Calculated properties

Q: What does DFT-PBEsol give for Zn3Ni4La2Ge3 in P6/mmm, hexagonal?
A: The a is 5.281 Å, the lattice parameter c is 7.960 Å, the crystal density is 8.003 g/cm^3, the average nearest-neighbor distance ⟨dNN⟩ is 2.593 Å, the minimum first-shell distance around Zn is 2.520 Å and the longest Zn–neighbour distance in the first coordination sphere is 2.641 Å.

Task: estimate the DFT-PBEsol result for nickel indium sulfide in Fd-3m, cubic (uniaxial [111] strain of -1.5%).
Answer: a 10.35 Å, crystal density 4.992 g/cm^3, average nearest-neighbor distance ⟨dNN⟩ 2.318 Å, minimum first-shell distance around S 2.196 Å, longest S–neighbour distance in the first coordination sphere 2.207 Å and mean ε_trans 0.472 %
When unstrained NiIn2S4 (inverse spinel, Fd-3m) is measured, the density is 4.8 g/cm³. When unstrained NiIn2S4 (spinel, Fd-3m) is measured, a = 10.464 Å.